compound, space group, case, method, remark, density of states within about 0.4 eV of the Fermi level [states/eV per atom]
NiCu3, "R-3m, rhombohedral", "gold atom occupying a copper lattice site (site 3 of 4), 4.17% Au", r2SCAN, "doubtful: differences from other cells or methods may come from unequal k-meshes, smearings or other settings", 0.607
Zr6C2NSe3, "C2/m, monoclinic", -, HISS, -, 0.337